Simulation summary

According to hybrid DFT (HSE06), the (1 1 0) surface plane of Mg₅AgIn₄ (P4/mmm) (9.2 Å thin film) has a work function φ of 3.98 eV.